{"formula": "B2 iron monosilicide", "xc": "revPBE", "remark": "doubtful: it includes the strain energy of another functional's geometry", "energy relative to the P213 structure [meV/atom]": 30.61}